DFT results

HSE06 hybrid DFT predicts that n-type carriers in NaDyS$_2$ in R$\bar{3}$m has a thermoelectric power (TEP) at 900 K with doping of 1e+18 per cubic centimetre of -674 uV/K, a thermoelectric power (TEP) at 900 K with doping of 1e+19 per cubic centimetre of -476 uV/K, a thermoelectric power (TEP) at 900 K with doping of 1e+20 per cubic centimetre of -281 uV/K and a thermoelectric power (TEP) at 900 K with doping of 1e+21 per cubic centimetre of -114 uV/K. r2SCAN meta-GGA gives YB$_2$C$_2$ in P4/mbm a TCR at room temperature of 0.48 % per K, a resistivity ρ at T = 77 K of 1.1 μΩ·cm, a 8 nm wire resistivity at room temperature along the best of three axes of 35 μΩ·cm, a current-weighted MFP at room temperature of 9.8 nm, a Drude lifetime τ$_D$ at room temperature of 11 fs and a Wiedemann–Franz electronic thermal conductivity at room temperature of 43 W m-1 K-1. r²SCAN + spin-orbit coupling predicts that hole carriers in lutetia in R$\bar{3}$c has a thermoelectric power (TEP) at 600 K with doping of 1e+18 per cubic centimetre of 792 uV/K, a thermoelectric power (TEP) at 600 K with doping of 1e+19 per cubic centimetre of 594 uV/K, a thermoelectric power (TEP) at 600 K with doping of 1e+20 per cubic centimetre of 398 uV/K and a thermoelectric power (TEP) at 600 K with doping of 1e+21 per cubic centimetre of 212 uV/K. r²SCAN+U+rVV10 gives cesium nickel chloride in P6$_3$/mmc a Cs-projected ⟨ω$_{ph}$⟩ of 57 cm-1, a Ni-projected ⟨ω$_{ph}$⟩ of 171 cm-1 and a Cl-projected ⟨ω$_{ph}$⟩ of 172 cm-1. r²SCAN+U+rVV10 gives chalcophanite (ZnMn$_3$O$_7$·3H$_2$O) a specific heat c$_v$ at 298 K of 0.750 J g⁻¹ K⁻¹. r²SCAN+U predicts that holmium manganite in Pnma (for T = 300 K) has a median heat-carrier MFP of 31 nm, a median group speed of heat-conducting phonon modes of 2.8 km s⁻¹ and a median lifetime of heat-carrying phonons of 11 ps. r²SCAN+rVV10 predicts that B1 cesium chloride has a F$_{vib}$ including zero-point energy at 50 K of 13 meV per atom, a F$_{vib}$ including zero-point energy at 100 K of 3 meV per atom, a F$_{vib}$ including zero-point energy at 200 K of -33 meV per atom, a F$_{vib}$ including zero-point energy at 298 K of -81 meV per atom, a F$_{vib}$ including zero-point energy at 600 K of -272 meV per atom and a F$_{vib}$ including zero-point energy at 1000 K of -586 meV per atom. r2SCAN meta-GGA predicts that SrCd$_2$P$_2$ in P$\bar{3}$m1 (for T = 300 K) has a median heat-carrier MFP of 49 nm, a median group speed of heat-conducting phonon modes of 2.3 km s⁻¹ and a median lifetime of heat-carrying phonons of 19 ps. r²SCAN+rVV10 predicts that Bi2K2RbCs3 in P3m1 has a u$_{rms}$,∥c(Cs, 298 K) of 0.178 Å, a u$_{rms}$,⊥c(Cs, 298 K) of 0.215 Å, a u$_{rms}$,∥c(Rb, 298 K) of 0.191 Å, a u$_{rms}$,⊥c(Rb, 298 K) of 0.233 Å, a u$_{rms}$,∥c(K, 298 K) of 0.300 Å and a u$_{rms}$,⊥c(K, 298 K) of 0.175 Å. r2SCAN meta-GGA predicts that Bi2Mg4O9 in P-3c1 has a nearest-neighbour bond length d(Bi–O) of 2.05 Å and a nearest-neighbour bond length d(Mg–O) of 2.06 Å. r2SCAN meta-GGA predicts that Ba6CeO8 in Fm-3m has a Ba-projected ⟨ω$_{ph}$⟩ of 94 cm-1, a Ce-projected ⟨ω$_{ph}$⟩ of 169 cm-1 and an O-projected ⟨ω$_{ph}$⟩ of 269 cm-1. HSE06 + spin-orbit coupling predicts that Tl$_3$SbS$_3$ in R3m has an intrinsic electrical conductivity divided by the relaxation time at 900 K of 0.00059 ×10¹⁸ per Ω m s. r2SCAN meta-GGA gives Ca$_2$Hf$_7$O$_{16}$ in R$\bar{3}$ a frequency of the strongest IR mode of 296 cm-1, an integrated IR intensity (strongest peak) of 5643 km/mol, a total IR intensity of 24797 km/mol and a highest LO frequency of the IR-active modes of 745 cm-1. r2SCAN meta-GGA predicts that La$_2$Rh$_3$Si$_5$ in Ibam has a La RMS displacement per axis at 298 K of 0.070 Å, a Rh RMS displacement per axis at 298 K of 0.073 Å and a Si RMS displacement per axis at 298 K of 0.080 Å. HSE06 + spin-orbit coupling gives n-type carriers in Sr$_2$PdTiO$_6$ in I4/m a thermoelectric power (TEP) at 900 K with doping of 1e+18 per cubic centimetre of -702 uV/K, a thermoelectric power (TEP) at 900 K with doping of 1e+19 per cubic centimetre of -504 uV/K, a thermoelectric power (TEP) at 900 K with doping of 1e+20 per cubic centimetre of -308 uV/K and a thermoelectric power (TEP) at 900 K with doping of 1e+21 per cubic centimetre of -126 uV/K. r²SCAN + spin-orbit coupling gives holes in LaH3 in Fm-3m (remark: The undoped crystal's own electrons and holes change the coefficient by 10 μV/K or more up to 10¹⁸ per cm³ at 300 K, up to 10¹⁹ at 600 K and up to 10²⁰ at 900 K, and the second set's often at heavier doping and lower temperature too. Those values hang on the gap, and on giving electrons and holes the same relaxation time. r2SCAN usually makes a gap too narrow. HSE06 gives these bands a gap of 0.21 eV) a (S²σ/τ)_max at T = 600 K subject to abs(S) ≥ 100 μV/K of 4.4 ×10¹⁰ W/(m K² s).